| Compound | Symmetry | Case | Functional | Result |
|---|---|---|---|---|
| ordered Sn0.25Si0.25Ge0.5 | P3m1, no. 156 | external pressure of 1.5 GPa | PBEsol | average volume per atom 24.2 A^3/atom |
| BaSrSc4In2Ga2 | Amm2, no. 38 | - | r2SCAN | E_form -0.37 eV atom⁻¹ |
| BaCa2PBi | P4mm, no. 99 | - | r2SCAN | conduction-band effective mass 0.24 m₀ |
| Cs2GeCl5I | I4mm, no. 107 | (110)-plane biaxial strain: +1.5% | HISS | calculated min. direct gap 2.595 eV |